Computed values

NaAlP2Se4S2 (space group P1) | HSE06+D3 | highest zone-centre vibration of the computed cell 553.0 cm⁻¹ | energy of mixing from NaAlP2Se6 and NaAlP2S6 in the C2 structure 5.910 meV/atom